1. CsZnScTe₃ (space group Cmcm): r²SCAN bulk modulus B 22 GPa
2. GeS2 (space group P42/nmc): r2SCAN+rVV10 bulk modulus B 25 GPa; vs experiment: GeS2 (amorphous): bulk modulus 13.5 GPa
3. Ti₄NbN₅ (space group I4/mmm): r²SCAN bulk modulus B 302 GPa
4. Sr3SiO5 (space group I4/mcm): r²SCAN bulk modulus B 96 GPa
5. Ag₅Fe₄Ga₃Se₁₂ (space group I4̄): r²SCAN bulk modulus B 59 GPa
6. V₂Tc₂CoSi (space group P3̄m1): r²SCAN bulk modulus B 250 GPa
7. MgCoO₃ (space group P1̄): r2SCAN+U bulk modulus B 184 GPa
8. BaLaF₅ (space group P6₃/mmc): r2SCAN+U bulk modulus B 92 GPa
9. CaMn₃O₄ (space group Pm3̄m): r2SCAN+U bulk modulus B 147 GPa
10. In₂Ga₂O₃(AsO₄)₂ (space group P321): r2SCAN+rVV10 bulk modulus B 94 GPa
11. PbGd₄Se₃ (space group I4/mmm): r2SCAN+rVV10 bulk modulus B 73 GPa
12. K₃PtO₄ (space group P4/mmm): r²SCAN bulk modulus B 42 GPa
13. HfZr2Fe5Co (space group P-3m1): r²SCAN bulk modulus B 145 GPa
14. Ti10O19 (space group C2/m): r²SCAN bulk modulus B 190 GPa
15. Rb₄Sr₂ZrNbO₇N (space group P1): r2SCAN+rVV10 bulk modulus B 73 GPa
16. CsCo₂₀As₆ (space group Cmmm): r²SCAN bulk modulus B 113 GPa